Compound, Case, Theory, Remark, out-of-plane IR intensity per cell [km/mol]
hydroxylated (101) face of α-cristobalite SiO2 with 4.9 OH nm⁻² present as single silanols, "band of the O-H stretch of hydrogen-bonded OH bonded to Si (the higher in wavenumber of 2 such; one mode per cell) at the reacting site after the step Hf-O-H* + AlMe3 → Hf-O-AlMe2* + CH4 (earlier: HfCl4 binds at O-H and loses Cl as HCl, then H2O replaces the grafted group's Cl with OH, releasing HCl (three times)), cell area 1.6 nm²", rev-vdW-DF2, not checked against measurements; the product may have lower forms, 130